First-principles data

## ordered ZrSe0.5Te1.5 (space group P3m1, #156)
PBE+D3(BJ) results
remark: doubtful
N(E) within ~0.2 eV of EF: 0.320 states/eV per atom

## S4 Sn1 V1, two-dimensional crystal
r²SCAN results
N(E) within ~0.2 eV of EF: 0.203 states/eV per atom
degree of spin polarisation around EF: 94.63 %
maximum site-projected spin moment: 1.063 μ_B

## Ag2 Ta1 (space group I4/mmm, #139), pressure: 9 GPa
r2SCAN+SOC results
N(E) within ~0.2 eV of EF: 0.601 states/eV per atom
⟨vF⟩: 6.339 10⁵ m/s

## Br2 In1 P2 V1 (space group P-6m2, #187), in the InVP2I2 lattice
revPBE results
N(E) within ~0.2 eV of EF: 0.752 states/eV per atom

## Ag1 Ti2 (space group I4/mmm, #139), biaxial ε∥ = -1%, (001) plane
GGA-PBEsol results
N(E) within ~0.2 eV of EF: 0.766 states/eV per atom
⟨vF⟩: 3.198 10⁵ m/s
strain energy: 1.204 meV per atom
average in-plane normal stress (+ tensile, − compressive): -0.973 GPa

## ordered CdS0.5Se0.5 (space group R-3m, #166)
LDA results
remark: doubtful
N(E) within ~0.2 eV of EF: 0.158 states/eV per atom

## Au2 Ge2 Te5 (space group P-3m1, #164), in the Ge2Ga2Te5 lattice
LDA results
remark: doubtful
N(E) within ~0.2 eV of EF: 0.500 states/eV per atom

## Co1 Mn1 Ni3 Pd3 (space group P-4m2, #115)
GGA-PBEsol results
N(E) within ~0.2 eV of EF: 1.086 states/eV per atom
degree of spin polarisation around EF: -67.96 %
maximum site-projected spin moment: 3.481 μ_B

## Ag
r²SCAN results
N(E) within ~0.2 eV of EF: 0.258 states/eV per atom
⟨vF⟩: 14.71 10⁵ m/s
Hill-averaged shear modulus GH: 30.06 GPa
Young's modulus (Voigt–Reuss–Hill average): 82.30 GPa
C11: 125.9 GPa
C12: 94.03 GPa
expt.: shear modulus 30.3 GPa (fcc), Young's modulus 82.7 GPa (293 K, isotropic aggregate), C11 123 GPa, C12 89.7 GPa (single crystal, 293 K, isothermal)

## In1 O2 S2 Ta1 (space group Cmmm, #65)
AM05 results
remark: doubtful
N(E) within ~0.2 eV of EF: 0.182 states/eV per atom

## CuZr (space group Pm-3m), +1% uniaxial strain along [110]
GGA-PBEsol results
N(E) within ~0.2 eV of EF: 1.364 states/eV per atom
⟨vF⟩: 2.969 10⁵ m/s
strain energy: 0.333 meV per atom
uniaxial normal stress (compression negative): 0.634 GPa

## MgGeSe3, sheet
LDA results
N(E) within ~0.2 eV of EF: 0.419 states/eV per atom